First-principles data

According to DFT-PBEsol, the band of the Mg-O stretch of OH2 bonded to Mg (one mode per cell) at the reacting site before the step Mg-O-H* + Hf(NMe2)4 → Mg-O-Hf(NMe2)3* + HNMe2 (earlier: MgCp2 binds at O-H and loses Cp as CpH, then H2O replaces the grafted group's Cp with OH, releasing CpH) on α-cristobalite SiO2(101) surface with 4.9 single silanol groups per nm² (cell area 1.6 nm²) (remark: not checked against measurements; other bonds also changed, which the equation doesn't show; less sure, as it couples to atoms that were held) has an out-of-plane IR intensity per cell of 22 km/mol.
At the DFT-PBEsol level, the band of the bend of CH bonded to two C and Si (mixed with the C-C stretch of CH bonded to two C; the 2nd highest in wavenumber of 3 such; one mode per cell) at the reacting site after the step Si-H* + CoCp2 → Si-C5H5* + CoH(C5H5) on H/Si(100)-(2×1) at 1 ML coverage (one H on each dimerized Si) (cell area 1.2 nm²) (remark: not checked against measurements; the product may have lower forms; rough, from few k-points) shows an IIR per cell (in-plane, x + y) of 8.5 km/mol.